First-principles data

Crystal  Symmetry  Case  Method  Remark  Result
Pb$_2$CdS$_3$  Cmcm  (001) surface, 5.8 Å thick layer  r²SCAN  -  E$_{surf}$ 0.2 J/m^2
Ag2GeO3  Cmc21  -  MS-PBEl  doubtful: it includes the strain energy of another functional's geometry  enthalpy of formation -0.8 eV per atom